We ran RPBE on a dangling bond on a Ga atom back-bonded to two As and one O, near the interface between Al2O3 and In0.5Ga0.5As(001) terminated by cations (0.5 Å into the In0.5Ga0.5As from interface 2, the lower cation-terminated (001) face of In0.5Ga0.5As against Al2O3, total charge 0, reaction: Ga-H + H2O → Ga-OH + H2) (remark: one path at one site in one model; an end point may not be fully relaxed; more than one step, with one saddle converged; not checked against measurements) and found that its forward barrier is 0.63 eV.

We ran r²SCAN + T-matrix and Boltzmann transport on a Sb substitutional on Al (Sb(Al)) in alpha-Al2O3 (q = -2, Sb displaced from the lattice site, without electron-phonon scattering, isotropic average) (remark: this method missed its lab check on dopants that give free carriers; the defect's scattering is probably a little low; may not be converged in the phonon mesh; the change in the bonds probably reaches beyond the atoms calculated) and found that its lattice thermal conductivity at 300 K (1e17 defects/cm³) is 39.5 W/(m K), its lattice thermal conductivity at 300 K (1e18 defects/cm³) is 39.1 W/(m K), its lattice thermal conductivity at 300 K (1e19 defects/cm³) is 35.8 W/(m K), its lattice thermal conductivity at 300 K (1e20 defects/cm³) is 23.7 W/(m K) and its lattice thermal conductivity at 300 K (1e21 defects/cm³) is 9.98 W/(m K).

When V_O near an interface of HfO2/SiO2/Si(001) (1.6 Å into the amorphous SiO2 from interface 2, the first interface of SiO2 with HfO2, at a site bonded to 2 Si, Fermi level at the VBM of Si, against O2 molecules) is calculated with r2SCAN (remark: one site in one model; not checked against measurements), the formation energy (charge 0) is 5.32 eV.

We ran PBEsol on interstitial Si in HfZrO4 (space group Pc) (an ordered alloy, in the lowest form on its migration path) (remark: a rival form or path lies close; not checked against measurements) and found that its lowest principal value of the elastic dipole (positive if it expands the crystal) (charge +4, Fermi level at the valence band top) is 9.2 eV, its middle principal value of the elastic dipole (positive if it expands the crystal) (charge +4, Fermi level at the valence band top) is 16.8 eV and its highest principal value of the elastic dipole (positive if it expands the crystal) (charge +4, Fermi level at the valence band top) is 39.5 eV.

When Si substituting for Mo at the coincidence interface of tetragonal MoSi2(110) with N-terminated wurtzite AlN(000-1) (1 antisite/0.71 nm², 4:9 surface-cell match, twist angle 0.1°, strain in AlN of -2.8% and -3.1%) is calculated with PBEsol (remark: not checked against measurements; an idealized interface, with no sites tried inside the AlN), the segregation energy from a substitutional site in bulk MoSi2 (negative if bound) (most stable site) is -4.62 eV.

We ran LC-ωPBE-D3(BJ)/SMD//B3LYP-D4 on the aqueous cleavage of the Ge-Si bond of Ge(OSiH3)3-SiH3 (a cluster model of SiGe under its native oxide) by water (3 further explicit waters, in pure water, direct path with no adduct) (remark: this method missed its lab check; the change with temperature is unreliable; ωB97M-V's barriers for Ge and SiGe are far above those from measured etch rates) and found that its log10 of the Eyring rate per bond in s⁻¹ (80 °C, in pure water) is -16.3 and its log10 of the Eyring rate per bond in s⁻¹ (160 °C, in pure water) is -12.5.

We ran TASK on an O vacancy with added NH near the interface of amorphous HfO2 on amorphous InGa3Zn2O8 (0.2 Å into the amorphous HfO2 from interface 1) (remark: one site in one model; a metastable level in HSE06; the glass itself may hold the carrier; the passivant doesn't stay bonded at the defect; includes a wider rearrangement of the stack; the same calculation in HSE06 missed its lab check) and found that its transition level above valence band of amorphous InGa3Zn2O8 (+2/+1) is 2.65 eV.

We ran r²SCAN+rVV10 on Zr-doped monoclinic (P21/c) HfO2 with 50% of the cation sites substituted, the dopants filling adjacent cation planes in turn, normal to the polar phase's c axis (Hf16Zr16O64 periodic cell, no epitaxial constraint, relaxed lattice) and found that its monoclinic angle is 99.2 degrees and its volume per cation site is 34.63 Å³.

When the gas-phase dissociative electron attachment e⁻ + TaF3(NH2) → TaF3⁻ + NH2 is calculated with B2GP-PLYP-D3(BJ)//ωB97X-D3(BJ) (remark: not checked against measurements), the thermochemical threshold energy at 0 K is 2.98 eV.

We ran vdW-DF2 on Zr(NMe2)4 adsorbed on Ru(0001), with a quarter layer of O in hcp hollows (2×2) (coverage 0.99 per nm², intact) and found that its shortest bond from adsorbate Zr to surface O is 2.22 Å.

When gaseous AlCl(OH)2 (name: chlorodihydroxoaluminium) is calculated with binary-encounter-Bethe (BEB) theory on Hartree-Fock orbitals with an ωB97M-V threshold (remark: not checked against measurements), the total electron-impact ionization cross section at 100 eV is 8.59 Å², the total electron-impact ionization cross section at 200 eV is 7.02 Å², the total electron-impact ionization cross section at 500 eV is 4.22 Å² and the total electron-impact ionization cross section at 1000 eV is 2.58 Å².

We ran PBEsol ΔSCF on r²SCAN+rVV10 geometries on an O atom (in C3H8AlO2; bonded to H and Al) of the adsorbed product of the step O-AlMe(OiPr)* + H2O → O-Al(OH)(OiPr)* + CH4 (earlier: AlMe2(OiPr) monomer binds at O-H and loses Me as CH4) on hydroxylated α-cristobalite SiO2(101) (single silanols, 4.9 OH/nm²) (θ = 0.61 nm⁻²) (remark: its lab check passed, but had no case like this; the product may have lower forms) and found that its core-level O 1s binding energy (from the vacuum level of the adsorbate-free surface, calibrated to one measured line) is 537.30 eV and its core-level O 1s binding-energy shift (relative to the substrate's own line) is -0.64 eV.

We ran r²SCAN+rVV10 on the reaction Si-O + H2O → Si-OH + H-O of one molecule with one Si-O bond in amorphous-phase Zn2SiO4 (at one 1.62 Å bond picked as typical, with the attacked Si bonded to 4 O, and the leaving O to 1 Si and 2 Zn at angles of 120° and 141° to the bond, with the molecule beside it, before it reacts) (remark: a learned potential made the glass; other bonds change too) and found that its distance from the attacked Si to the leaving O is 1.63 Å, its distance from the attacked Si to the molecule's O is 2.93 Å, its distance from the molecule's O to the transferred H is 0.98 Å and its distance from the leaving O to the transferred H is 2.31 Å.

When gaseous Pt(EtCp)Me3 is calculated with ωB97M-V//PBE0-D3(BJ), the ground-state spin multiplicity is 1.

When the etch step (*Si)2GeCl2 → the surface without it + GeCl2(g) (GeCl2 leaving; once the site has reacted with 1 Cl2; Ge in place of the reacting Si atom) on Si(100)-(2×1), with one Cl on each dimer atom (1.18 nm² cell) is calculated with transition-state theory on r²SCAN+rVV10 (remark: this method missed its lab check on barriers; includes the strain of a crowded layer), the log10 of the rate constant of crossing the barrier in s⁻¹ (25 °C) is -5.4, the log10 of the rate constant of crossing the barrier in s⁻¹ (250 °C) is 2.6 and the log10 of the rate constant of crossing the barrier in s⁻¹ (600 °C) is 6.8.

We ran r2SCAN on a Zn atom (bonded to 4 O; 3.96 Å from the defect) at an O vacancy holding one H (charge +1; as H on metal; the missing O was bonded to 2 Ga and 1 Zn; nearest metals Ga at 1.7 Å, Zn at 1.8 Å, Ga at 2.8 Å, Zn at 3.4 Å and Ga at 3.7 Å) in amorphous InGaZnO4 of low density (5.24 g/cm³) (remark: not checked against measurements; a learned potential made the glass; the structure isn't a minimum in HSE06; includes a lasting rearrangement of the glass; without the cell's charged background, about 0.2 eV higher per unit of positive charge; with the core hole its sign may differ) and found that its initial-state Zn 1s binding-energy shift (relative to its element's mean in the defect-free film) is 0.17 eV and its initial-state Zn 1s binding-energy shift (relative to the same atom without the defect) is 0.05 eV.